- Hg4S2SeTe (space group P3m1): PBE shear modulus (Hill average) 13.10 GPa, Young's modulus (Hill average) 35.62 GPa, elastic constant C11 59.83 GPa, elastic constant C12 35.83 GPa, elastic constant C13 29.03 GPa, elastic constant C33 73.02 GPa
- rock-salt CsH (space group Fm-3m): PET-OMAD-S (machine-learned potential) shear modulus (Hill average) 6.62 GPa, Young's modulus (Hill average) 16.06 GPa, elastic constant C11 24.29 GPa, elastic constant C12 1.84 GPa, elastic constant C44 4.58 GPa, Poisson's ratio (Hill average) 0.213
- tetragonal InLiO (space group P4/mmm): SevenNet-0 (machine-learned potential) shear modulus (Hill average) 28.71 GPa, Young's modulus (Hill average) 74.53 GPa, highest zone-centre vibration of the computed cell 375.8 cm⁻¹
- hexagonal cadmium monosulfide (space group P6_3mc), cell parameters taken from CdSe: PBEsol shear modulus (Hill average) 19.84 GPa, Young's modulus (Hill average) 49.41 GPa, elastic constant C11 60.73 GPa, elastic constant C12 21.26 GPa, elastic constant C13 15.28 GPa [measured: unstrained CdS (P63mc): shear modulus = 15 GPa, Young's modulus = 45 GPa, C11 = 83.1 GPa (single crystal, 298 K), C12 = 53.2 GPa; unstrained CdS (hexagonal, P63mc): C13 = 47.5 GPa (single crystal, 298 K)]
- monoclinic GeTi2O6 (space group C2): PBE shear modulus (Hill average) 14.44 GPa, Young's modulus (Hill average) 32.50 GPa, Poisson's ratio (Hill average) 0.125, longitudinal speed of sound in a polycrystal 3.486 km/s, transverse speed of sound in a polycrystal 2.282 km/s
- trigonal HgZnSe2 (space group P3m1): optB88-vdW (remark: doubtful) shear modulus (Hill average) 13.41 GPa, Young's modulus (Hill average) 37.35 GPa, elastic constant C11 72.75 GPa, elastic constant C12 51.59 GPa, elastic constant C13 44.66 GPa, elastic constant C33 98.27 GPa
- monoclinic Ga2Si2O7 (space group C2/c): MACE-MPA-0 (machine-learned potential) shear modulus (Hill average) 65.65 GPa, Young's modulus (Hill average) 165.2 GPa, highest zone-centre vibration of the computed cell 1070 cm⁻¹, Poisson's ratio (Hill average) 0.258, longitudinal speed of sound in a polycrystal 7.037 km/s, transverse speed of sound in a polycrystal 4.019 km/s
- tetragonal Na4LiBr5 (space group I4/mmm): PET-MAD-S 1.6 (machine-learned potential) shear modulus (Hill average) 14.15 GPa, Young's modulus (Hill average) 35.23 GPa, elastic constant C11 40.00 GPa, elastic constant C12 17.30 GPa, elastic constant C13 11.02 GPa, elastic constant C33 48.52 GPa
- trigonal CdHgSSe (space group P3m1): PET-OMAD-S (machine-learned potential) shear modulus (Hill average) 13.66 GPa, Young's modulus (Hill average) 37.78 GPa, elastic constant C11 73.09 GPa, elastic constant C12 48.09 GPa, elastic constant C13 39.17 GPa, elastic constant C33 86.31 GPa
- monoclinic In3Al2P4Sb (space group Cm): PET-OMAD-S (machine-learned potential) shear modulus (Hill average) 31.22 GPa, Young's modulus (Hill average) 80.58 GPa, Poisson's ratio (Hill average) 0.290, Vickers hardness (empirical estimate) 4.715 GPa, longitudinal speed of sound in a polycrystal 4.960 km/s, transverse speed of sound in a polycrystal 2.696 km/s
- MgHgO2 (space group Pmn21): SevenNet-0 (machine-learned potential) shear modulus (Hill average) 23.78 GPa, Young's modulus (Hill average) 65.67 GPa
- Cs2InSbBr6 (space group Fm-3m): PBE shear modulus (Hill average) 7.19 GPa, Young's modulus (Hill average) 19.21 GPa, elastic constant C11 46.44 GPa, elastic constant C12 6.06 GPa, elastic constant C44 2.98 GPa, Poisson's ratio (Hill average) 0.336
- Fe4Co3Pt (space group P4/mmm): PET-OMat-S (machine-learned potential) shear modulus (Hill average) 49.90 GPa, Young's modulus (Hill average) 136.1 GPa, elastic constant C11 183.6 GPa, elastic constant C12 158.6 GPa, elastic constant C13 159.1 GPa, elastic constant C33 183.1 GPa
- tetragonal CaAl2HfO6 (space group P4/mmm): MACE-MPA-0 (machine-learned potential) shear modulus (Hill average) 117.2 GPa, Young's modulus (Hill average) 291.6 GPa, elastic constant C11 326.9 GPa, elastic constant C12 127.8 GPa, elastic constant C13 109.6 GPa, elastic constant C33 362.7 GPa
- trigonal GeSSe (space group P3m1): PET-OMat-S+D3(BJ) (machine-learned potential) shear modulus (Hill average) 16.97 GPa, Young's modulus (Hill average) 44.09 GPa, elastic constant C11 113.0 GPa, elastic constant C12 44.48 GPa, elastic constant C13 17.61 GPa, elastic constant C33 28.90 GPa
- hexagonal V4ZnC3 (space group P6_3/mmc): MACE-MPA-0 (machine-learned potential) shear modulus (Hill average) 124.2 GPa, Young's modulus (Hill average) 317.5 GPa, elastic constant C11 389.1 GPa, elastic constant C12 145.4 GPa, elastic constant C13 166.8 GPa, elastic constant C33 415.0 GPa
- tetragonal PbCaSn2O6 (space group P4/mmm): SevenNet-0 (machine-learned potential) shear modulus (Hill average) 79.97 GPa, Young's modulus (Hill average) 204.1 GPa, elastic constant C11 284.7 GPa, elastic constant C12 85.65 GPa, elastic constant C13 84.95 GPa, elastic constant C33 288.6 GPa
- tetragonal Al5Sb4Bi (space group I-4m2): PET-OMAD-S (machine-learned potential) shear modulus (Hill average) 28.15 GPa, Young's modulus (Hill average) 70.99 GPa, elastic constant C11 92.39 GPa, elastic constant C12 19.55 GPa, elastic constant C13 36.84 GPa, elastic constant C33 74.54 GPa
- trigonal Cd4Zn4S3Te5 (space group P3m1): Stillinger-Weber (force field) shear modulus (Hill average) 24.49 GPa, Young's modulus (Hill average) 64.66 GPa, elastic constant C11 91.82 GPa, elastic constant C12 44.47 GPa, elastic constant C13 41.13 GPa, elastic constant C33 102.2 GPa
- rhombohedral Sc2InGa2N5 (space group R-3m): PET-OMat-S (machine-learned potential) shear modulus (Hill average) 98.87 GPa, Young's modulus (Hill average) 252.1 GPa, elastic constant C11 357.4 GPa, elastic constant C12 124.8 GPa, elastic constant C13 84.75 GPa, elastic constant C33 374.8 GPa
- tetragonal SrVBi2 (space group I4/mmm): SevenNet-0 (machine-learned potential) shear modulus (Hill average) 15.85 GPa, Young's modulus (Hill average) 42.21 GPa, elastic constant C11 61.83 GPa, elastic constant C12 38.60 GPa, elastic constant C13 28.85 GPa, elastic constant C33 60.38 GPa
- NiCu4Zn5 (space group P4/mmm): PET-OMat-S (machine-learned potential) shear modulus (Hill average) 38.87 GPa, Young's modulus (Hill average) 105.0 GPa, elastic constant C11 168.3 GPa, elastic constant C12 74.12 GPa, elastic constant C13 110.6 GPa, elastic constant C33 129.0 GPa
- rhombohedral BaSrF2Cl2 (space group R-3m): PET-MAD-S 1.6 (machine-learned potential) shear modulus (Hill average) 8.43 GPa, Young's modulus (Hill average) 23.14 GPa, elastic constant C11 48.24 GPa, elastic constant C12 31.64 GPa, elastic constant C13 25.58 GPa, elastic constant C33 28.71 GPa
- cubic Mo6PtAl (space group Pm-3): EAM (force field) shear modulus (Hill average) 103.4 GPa, Young's modulus (Hill average) 269.9 GPa, elastic constant C11 407.0 GPa, elastic constant C12 143.3 GPa, elastic constant C44 87.79 GPa